DFT (r2SCAN) predicts that AgIn6Sn2 (C2/m) has an Ag 4d PDOS at E_F (states/eV/Ag atom) of 0.045, an In 5s PDOS at E_F (states/eV/In atom) of 0.13, an In 5p PDOS at E_F (states/eV/In atom) of 0.31, a Sn 5s PDOS at E_F (states/eV/Sn atom) of 0.073 and a Sn 5p PDOS at E_F (states/eV/Sn atom) of 0.44.
hybrid DFT (HSE06) gives Cs2AlBS4 (Fddd) a calculated bandgap of 4.23 eV.
DFT (r2SCAN) gives Y4CuAg2Zn (R-3m) a number of electrons in occupied 4d states per Y atom of 2.3, a mean energy of the filled yttrium 4d states measured from the Fermi level of -1.88 eV, a number of electrons in occupied 3d states per Cu atom of 9.7, a mean energy of the filled copper 3d states measured from the Fermi level of -3.08 eV, a number of electrons in occupied 4d states per Ag atom of 9.7 and a mean energy of the filled silver 4d states measured from the Fermi level of -5.36 eV.
DFT (r2SCAN) predicts that Y3Ir2AuZn3 (P-62m) has a number of electrons in occupied 3d states per Zn atom of 10 and a mean energy of the filled zinc 3d states measured from the Fermi level of -7.36 eV.
r²SCAN+U gives Ti2O3 (C2/m) a magnetization M of 0.00 Bohr magnetons per atom.
r²SCAN+rVV10 predicts that Cs2CrPu2Se6 (C2/m) has an average net Bader charge per Cs atom of 0.80 e, an average net Bader charge per Cr atom of 1.29 e, an average net Bader charge per Pu atom of 1.78 e and an average net Bader charge per Se atom of -1.07 e.
DFT (r2SCAN) gives YAuAl3 (I4mm) an average Bader volume per Y atom of 16.7 Å3, an average Bader volume per Au atom of 36.1 Å3 and an average Bader volume per Al atom of 14.8 Å3.
r²SCAN+rVV10 predicts that gamma-CsPbI3 (Pnma) has a number of electrons in occupied 5p states per Cs atom of 6.0, an occupied Cs 5p band center relative to the valence band maximum of -7.74 eV, a number of electrons in occupied 6s states per Pb atom of 2.0, an occupied Pb 6s band center relative to the valence band maximum of -7.25 eV, a number of electrons in occupied 6p states per Pb atom of 1.6 and a number of electrons in occupied 5p states per I atom of 5.4.
hybrid DFT (HSE06) gives LaAcCr2O8 (I-4m2) a calculated bandgap of 2.22 eV.
DFT (r2SCAN) predicts that BaAgPuO5 (C2/c) has a Pu spin moment magnitude (with SOC) of 1.00 μB.
r²SCAN+U+rVV10 gives MnH2Br4 (P-1) an average volume per atom of 23.4 Å³ per atom.
r²SCAN+rVV10 predicts that SrMgCl4 (I4_1/a) has an electron eff. mass (ab plane) of 0.39 m_0 and an electron effective mass along [001] of 0.42 m_0.
r²SCAN+U predicts that Ba2CaCr2O6 (I4/mmm) has a V_zz at the Ba nucleus of 0.93 ×10²¹ V/m², an asymmetry parameter of the electric field gradient at Ba of 0.00, an absolute value of the nuclear quadrupole coupling constant of barium of 5.34 MHz, a highest nuclear quadrupole resonance frequency of barium of 2.67 MHz, a V_zz at the Ca nucleus of -1.06 ×10²¹ V/m² and an asymmetry parameter of the electric field gradient at Ca of 0.00.
r²SCAN+rVV10 predicts that C3H10Br3NSn (P2_1) has a nearest-neighbour bond length d(N–H) of 1.03 Å, a nearest-neighbour bond length d(H–C) of 1.09 Å and a nearest-neighbour bond length d(Sn–Br) of 2.69 Å.
r²SCAN+rVV10 gives C16H20NiO10 (P-1) a nearest-neighbour bond length d(H–O) of 0.98 Å, a nearest-neighbour bond length d(H–C) of 1.08 Å, a nearest-neighbour bond length d(C–O) of 1.26 Å, a shortest C–C bond length of 1.38 Å and a nearest-neighbour bond length d(Ni–O) of 2.03 Å.
r²SCAN+rVV10 shifted to the HSE06 gap predicts that Tl2NbBr2Cl4 (C2/m) has a refractive index at 589 nm for light polarized along b of 2.19, a n (λ = 589 nm, E nearly ⊥ ab) of 2.21 and an index of refraction at 4° to the a-axis for a wavelength of 589 nm of 2.25.
r²SCAN+rVV10 gives K2ScPaTe4 (P2/m) a V_zz at the Sc nucleus of -0.43 ×10²¹ V/m², an asymmetry parameter of the electric field gradient at Sc of 0.10, an absolute value of the nuclear quadrupole coupling constant of scandium of 2.31 MHz and a highest nuclear quadrupole resonance frequency of scandium of 0.495 MHz.
DFT (r2SCAN) predicts that InGaRhS4 (Imma) has an unscreened Drude plasma frequency ħω_p of 2.30 eV, a minimum principal-axis bare plasma energy ħω_p,min of 1.98 eV, a lowest plasmon excitation energy of 18.04 eV, an absorptance averaged over the solar spectrum in the opaque limit of 68 %, a daylight transmittance of a 10 nm film of 59 % and a width of the hyperbolic region of 0.00 eV.
DFT (r2SCAN) gives YMg2Sn (P4/mmm) a g(E_F) of 0.31 per eV per atom.
DFT (r2SCAN) predicts that SrTaGe3 (P6_3/mmc) has an Im ε_inter at ħω = 0.5 eV of 20, an Im ε_inter at ħω = 0.75 eV of 27, an Im ε_inter at ħω = 1 eV of 31, an Im ε_inter at ħω = 1.25 eV of 20, an Im ε_inter at ħω = 1.5 eV of 23 and an Im ε_inter at ħω = 2 eV of 21.
DFT (r2SCAN) gives CeAu4Si2 (Cmmm) a number of electrons in occupied 5d states per Ce atom of 2.3, a mean energy of the filled cerium 5d states measured from the Fermi level of -3.17 eV, a number of electrons in occupied 4f states per Ce atom of 1.2, a mean energy of the filled cerium 4f states measured from the Fermi level of -0.44 eV, a number of electrons in occupied 5d states per Au atom of 9.6 and a mean energy of the filled gold 5d states measured from the Fermi level of -5.11 eV.
DFT (r2SCAN) predicts that Sc3CrPd12 (P4/mmm) has an average net Bader charge per Sc atom of 1.66 e, an average net Bader charge per Cr atom of 1.01 e and an average net Bader charge per Pd atom of -0.50 e.
DFT (r2SCAN) predicts that Ga3AlN4 (P-43m) has a dE_g/dP of 36.5 meV/GPa, a calculated band gap volume deformation potential of -7.31 eV, a calculated derivative of the smallest direct gap with respect to ln V of -7.31 eV and a hydrostatic bulk modulus of 200 GPa.
r²SCAN+rVV10 predicts that NaZr4S8 (R-3m) has an enthalpy of formation of -1.80 eV atom⁻¹.